Calculated properties

- B–N bond breaking in the BN model cluster B(NH2)(OH)–NHB(NH2)2 by HF in water, 3 further explicit waters, etchant at 1 mol/L, associative path: DLPNO-CCSD(T)/CBS//B3LYP-D4 plus ωB97M-V/SMD solvation (remark: this method missed its lab check) ΔG(separated reactants → product complex) at 25 °C -51.1 kJ/mol
- bare GaN(10-10) surface, ordered monolayer of the carboxylic acid C13H10O2 (R-COOH → RCOO* + H*, R = biphenyl-4-yl, H* on a surface anion): optB88-vdW on rev-vdW-DF2 geometries (remark: this kind of calculation missed its lab check) packing density with the lowest energy per molecule among 2.43, 3.04 and 4.06 3.04 molecules/nm²
- La-substituted Pbca HfO2 (6.25% of cation sites) carrying both compensating (1.56%) and uncompensated (3.12%) vacancies on the O sublattice, stress-free, one quasi-random Hf30La2O61 cell: r2SCAN+rVV10 mean net Bader charge of La 2.05 e, mean net Bader charge of Hf 2.64 e, mean net Bader charge of O -1.37 e
- gaseous B(SiH3)2, name: bis(silyl)boron: binary-encounter-Bethe (BEB) theory on Hartree-Fock orbitals with an ωB97M-V threshold (remark: this method missed its lab check) maximum total electron-impact ionization cross section 11.1 Å²
- Si self-diffusion along the Σ19 (331)[1-10] symmetric tilt grain boundary in diamond-cubic Si, charge 0: HSE (remark: not checked against measurements) self-interstitial formation energy in Si 2.86 eV
- amorphous SiO2 slab bearing 4.1 OH per square nanometer of surface, band of the Si-O stretch of OH bonded to Hf and Si (one mode per cell) at the reacting site before the step (O)2HfCl2* + H2O → (O)2HfCl(OH)* + HCl (earlier: HfCl4 binds at O-H and loses Cl as HCl, then the grafted group loses Cl as HCl to another O-H), 1.5 nm² cell: r2SCAN+rVV10 (remark: not checked against measurements; one small patch, and a learned potential made the glass) out-of-plane IR intensity per cell 37 km/mol
- gaseous formic acid (HCOOH), O atom (bonded to H and C), isolated molecule: all-electron r2SCAN ΔSCF on r2SCAN+rVV10 geometries ΔBE(O 1s) vs. gas-phase H2O (reference O bonded to 2 H) 0.87 eV
- β-SiC, Si interstitial (Si(i)), net spin 1 μB at charge +1 and 0 μB at charge 0: HSE (remark: one charge is never the lowest (negative U); such values missed their lab check) emission bandwidth at 0 K for electron capture by a center of charge +1 0.33 eV, 0 K emission peak width (FWHM) for capture of a VBM hole by the 0 charge state 0.34 eV
- boundary diffusion of Cl along the Σ5 (001) TGB in face-centered cubic Rh: GGA-PBEsol (remark: the same calculation in r2SCAN missed its lab check; may depend on the cell's width) activation energy difference relative to bulk diffusion, along the easiest direction -1.25 eV, lowest grain-boundary diffusion activation energy relative to bulk, including the segregation energy -2.72 eV
- β-Ga2O3 [C2/m], Mg–S complex (Mg(Ga)–S(O)), charge 0, spin 1/2, on the O site with 3 Ga at a mean 1.91 Å and the Ga site with 6 O at a mean 2.00 Å, about C1 symmetry, nucleus: O with 3 Ga at 1.88 to 2.04 Å, 2.49 Å from the atom with the most spin: r2SCAN on HSE06 geometries (remark: this charge is never the stable one; in a test radical the isotropic part was over 25% off the all-electron value) ¹⁷O A_iso -96.6 MHz, A_dip(¹⁷O) (A∥ = A_iso + 2A_dip) -43.8 MHz
- an O vacancy with added H near the interface of orthorhombic Hf0.5Zr0.5O2(100) on amorphous Al2O3, 0.7 Å into the amorphous Al2O3 from interface 1: HSE (remark: one site in one model; a lower structure may be missing; the passivant doesn't stay bonded at the defect; its depth differs with its charge; not checked against measurements) passivation ΔE (exothermic negative) for atom exchange with H2 molecules, Fermi level at mid-gap in orthorhombic Hf0.5Zr0.5O2 0.08 eV
- a Ga vacancy near the interface of pseudomorphic Al0.25Ga0.75N on GaN(0001), 1.0 Å into the GaN from interface 1, the Ga face, (0001), of GaN against Al0.25Ga0.75N, at a site bonded to 4 N: HISS (remark: one site in one model; a metastable level in HSE06; the defect moves or rebonds away from this site; a broken-symmetry spin state; the same calculation in HSE06 missed its lab check) Fermi level position above the GaN VBM where the stable charge state changes between +2 and +1 0.25 eV
- formation of Ti(CH3CH(CH3)O)3(SiH3) and CH3CH(CH3)OH from Ti(CH3CH(CH3)O)4 and SiH4 in the gas phase: r2SCAN-D4//ωB97X-D3(BJ) (remark: not checked against measurements) enthalpy change from reactants to products at 298 K 144.5 kJ/mol
- hydroxylated wurtzite ZnO(0001), with 5.6 bridging OH per nm², C atom (in C5H15N2Sn; bonded to 3 H and N; one of 4 alike) of the adsorbed product of the step O-H* + SnMe(NMe2)3 → O-SnMe(NMe2)2* + HNMe2, coverage 0.92 per nm²: r2SCAN ΔSCF on r2SCAN+rVV10 geometries (remark: not checked against measurements; the slab has an unscreened polarization field; the product may have lower forms) core-level C 1s binding-energy shift (relative to C bonded to 3 H and N in gaseous SnMe(NMe2)3) -1.96 eV, initial-state part of the C 1s shift (relative to C bonded to 3 H and N in gaseous SnMe(NMe2)3) -1.11 eV, final-state (screening) part of the C 1s shift (relative to C bonded to 3 H and N in gaseous SnMe(NMe2)3) -0.85 eV
- silicon on the aluminum site near the interface of a-Al2O3 on a-SiO2, 4.9 Å into the amorphous Al2O3 from interface 2, at a site bonded to 5 O: TASK (remark: one site in one model; one charge is only metastable; the glass itself may hold the carrier; includes a wider rearrangement of the stack; the same calculation in HSE06 missed its lab check) Et − Ev (+2/+1), a-Al2O3 -0.98 eV
- dissociation step *RuH(PF3)3 → *RuH(PF3)2 + *PF3 on the (110) facet of RuAl terminated by both Al and Ru: harmonic transition-state theory on optB88-vdW//rev-vdW-DF2 (remark: the same calculation in rev-vdW-DF2 missed its lab check on barriers; an earlier saddle may be higher) 200 °C forward rate constant, log10(k/s⁻¹) 9.5, 300 °C forward rate constant, log10(k/s⁻¹) 10.0, 400 °C forward rate constant, log10(k/s⁻¹) 10.4, log10 kb (s⁻¹ per site, unit coverages) at 300 °C 5.7